Pd2AuAgSr2Si4 (#21)
functional: HSE06
calculated band gap: 0.00 eV

ordered CsMg0.5Zn0.5AgSe2 (#21)
functional: LDA
calculated band gap: 1.82 eV

SnPtLuLi (#216)
functional: HSE06
calculated band gap: 0.99 eV

PtSnTiS6 (#156), +1.8% shear strain between [1-100] and [11-20]
functional: HSE06+D3(BJ)
calculated band gap: 0.76 eV

Mg4Hg2SeTe5 (#156), +0.8% uniaxial strain along [11-20]
functional: r²SCANh
calculated band gap: 0.73 eV

CoFe2 (#227)
functional: HSE06
calculated band gap: 0.00 eV

AgCd3Pt6 (#6)
functional: r2SCAN
calculated band gap: 0.00 eV

ZnCaSr2 (#99)
functional: HISS
calculated band gap: 0.00 eV

Ru6WNbSi4 (#139), -1% uniaxial strain along [001]
functional: HISS
calculated band gap: 0.00 eV

ScSbO4 (#88)
functional: HISS
calculated band gap: 5.82 eV

strontium thioaluminate (SrAl2S4) (#97), +1.6% biaxial strain in the (110) plane, other dimensions held
functional: HSE06
calculated band gap: 4.83 eV

B19 IrW, -2.25% biaxial strain in the (010) plane
functional: vdW-DF2
calculated band gap: 0.00 eV

ordered Ta0.5Nb0.5C (#174)
functional: r2SCAN
calculated band gap: 0.00 eV

Td-tungsten diselenide
functional: GFN1-xTB (tight binding)
remark: doubtful: it relaxed to a cell whose proportions differ from the given one's by over 8%
calculated band gap: 0.00 eV
observed: WSe2 (2H): band gap = 1.2 eV (indirect, bulk, approximate)

SnCdPb2S4 (#160)
functional: HSE06
calculated band gap: 0.75 eV

ordered MgS0.5Se0.25Te0.25 (#38)
functional: HSE06
calculated band gap: 2.53 eV